Calculated properties

Formula, Symmetry, Method, Atomic volume [Å^3/atom]
WSSe, P-3m1, PET-OMat-S+D3(BJ) (machine-learned potential), 18.8
PbAu2BaO4, C2/m, SevenNet-l3i5 (machine-learned potential), 20.1
SrCaPbTiO6, I-4, GGA-PBEsol, 12.8
C3Si3N8, Pm, DFT-LDA, 8.1
ZnCdPF, P-6m2, GGA-PBEsol, 18.4
AgAu, R-3m, GGA-PBE, 17.8
Cd2EuAs2, P-3m1, SevenNet-l3i5 (machine-learned potential), 25.8
HfTa2NbC4, P-1, r2SCAN meta-GGA, 11.5